Calculated properties

orthorhombic NbW2MoSi8 (niobium tungsten molybdenum silicide) (Cmmm, No. 65), (100) in-plane biaxial strain of +1.5% / r2SCAN meta-GGA / energy relative to the unstrained structure 10.20 meV atom⁻¹ / average in-plane stress (tensile positive) 7.814 GPa
orthorhombic Ti-V compound TiV (Cmmm, No. 65) / GGA-PBEsol (remark: without LO-TO splitting) / highest Γ-point phonon frequency 201 1/cm
tetragonal Ti-Co-Ga compound TiCoGa5 (P4/mmm, No. 123) / WC / electronic density of states near the Fermi level (within about 0.2 eV) 0.441 states/eV per atom
trigonal Li-Ag compound Li3Ag5 (P3m1, No. 156) / PET-OMat-S (machine-learned potential) / average volume per atom 17.3 Å³ per atom